Q: What does HSE06 give for Sr4N2Se (space group Cmcm)?
A: The calculated min. direct gap is 1.46 eV and the calculated Eg (with SOC) is 1.19 eV.

Q: What does r2SCAN give for the silver bismuth scandium selenide Ag2BiScSe4 (space group P2/m)?
A: The formation energy is -0.8 eV/atom.

Q: What does r²SCAN+U give for the barium manganese iron oxide Ba3MnFe2O8 (space group P-3m1)?
A: The me* is 3.00 m_0.

Task: estimate the r2SCAN result for Ca2PdPt3Zn4 (space group P-4m2).
Answer: ε2^inter(3 eV) 9.0 and ε2^inter(5 eV) 4.4